When V_O at the 180° (010) domain wall in orthorhombic Pca2_1 Hf0.5Zr0.5O2 (with the tetragonal pattern kept and the polar layers in register, cations ordered in planes that alternate along c, at +1% biaxial strain across the polar axis, charge 0, defect at (0.25, 0.75, 0.25) of the non-polar parent's cell, 3-fold O site, one defect per 53 Å² of wall) is calculated with r2SCAN+rVV10 (remark: not checked against measurements), the Eb to the domain wall (positive if attractive) is 0.071 eV and the abs(E_domain 1 − E_domain 2) of the defect is 0.022 eV. We ran r2SCAN+rVV10 on a double Sc-for-Al substitution, as a pair, at the (10-10)-plane 180° domain wall in wurtzite AlN (the zigzag inversion boundary IDB*, charge 0, defect at (0.333, 0.667, 0) and (0.333, -0.333, 0) of the non-polar parent's cell, one defect per 93 Å² of wall) (remark: not checked against measurements) and found that its Eb to the domain wall (positive if attractive) is 0.099 eV and its abs(E_domain 1 − E_domain 2) of the defect is 0.000 eV.